Computed values

orthorhombic NpOCl2 in No. 71 | r2SCAN+rVV10 | conduction-band effective mass along b 7.5 mₑ | electron m* (∥ a) 9.0 mₑ
orthorhombic La2UN4 in No. 55 | DFT (r2SCAN) | c-axis electron effective mass 2.0 mₑ | electron m* (∥ a) 2.2 mₑ | conduction-band effective mass along b 12 mₑ
orthorhombic Rb4OTe in No. 63 | r2SCAN+rVV10 | conduction-band effective mass along b 0.31 mₑ | c-axis electron effective mass 0.31 mₑ | electron m* (∥ a) 0.35 mₑ
K2AgSbCl6 in P-1 | r2SCAN+rVV10 | electron m* at 16° relative to [101] 0.44 mₑ | effective electron mass at 20° to the b* axis 0.60 mₑ | electron m* at 15° relative to [10−1] 0.65 mₑ
monoclinic Ca6As2PCl3 in No. 12 | r2SCAN+rVV10 | me* (4° from [100]) 0.47 mₑ | conduction-band effective mass along b 0.48 mₑ | electron effective mass along a direction 4° from the reciprocal axis c* 0.49 mₑ
triclinic C9H14Br4 in No. 2 | r2SCAN+rVV10 | effective electron mass at 15° to the a* axis 7.4 mₑ | electron effective mass me* (14° off the b-axis) 11 mₑ
monoclinic C9H7ClN2S2 in No. 4 | r2SCAN+rVV10 | electron m* at 22° relative to [101] 1.8 mₑ | electron m* at 3° relative to [10−1] 4.3 mₑ | conduction-band effective mass along b 12 mₑ
SnBr4 in P21/c | r2SCAN+rVV10 | conduction-band effective mass along the [101] axis 0.64 mₑ | conduction-band effective mass along the [10−1] axis 0.90 mₑ | conduction-band effective mass along b 0.94 mₑ
monoclinic Ba2O(OH)2 in No. 12 | DFT (r2SCAN) | electron mass 2° off the c-axis 0.54 mₑ | conduction-band effective mass along b 0.56 mₑ | effective electron mass at 2° to the a* axis 1.8 mₑ
C4H10Al3FNO13P3 in P-1 | r2SCAN+rVV10 | electron m* at 3° relative to [011] 0.68 mₑ | electron m* at 10° relative to [1−11] 0.71 mₑ | electron m* at 24° relative to [11−1] 1.0 mₑ
monoclinic Sr6Y2Al4O15 in No. 5 | DFT (r2SCAN) | conduction-band effective mass along b 0.43 mₑ | electron effective mass along a direction 27° from the reciprocal axis c* 0.45 mₑ | me* (27° from [100]) 0.48 mₑ
Li4SmEr3Se8 in R-3m | DFT (r2SCAN) | electron effective mass in the ab plane 0.44 mₑ | c-axis electron effective mass 0.60 mₑ